Formula; Symmetry; System; Theory; Remark; Result
Cr3TaCN3; P3m1; (11-20) surface, 6.9 Å film; r2SCAN; doubtful; theoretical VBM–CBM gap 0.00 eV
WMoSi4 (100) surface; C2/m; 15.8 Å thick; WC; doubtful: it includes the strain energy of another functional's geometry; γ_surf 2.62 J/m2